Within r2SCAN, Pt3Si (space group Pnma) is found to have a states at Fermi level with spin-orbit coupling of 0.21 per eV per atom and a cohesive energy with spin-orbit coupling of 5.51 eV/atom.
LaIrPdGe$_2$ (space group P4/nmm) was studied in r2SCAN, where its states at Fermi level with spin-orbit coupling equals 0.38 per eV per atom.
Ba$_3$PaRu$_2$O$_9$ (space group P$\bar{3}$m1) was studied in r2SCAN, where its states at Fermi level with spin-orbit coupling equals 0.13 per eV per atom.
CuGaTeSe (space group R3m) was studied in r2SCAN+rVV10, where its states at Fermi level with spin-orbit coupling equals 0.18 per eV per atom.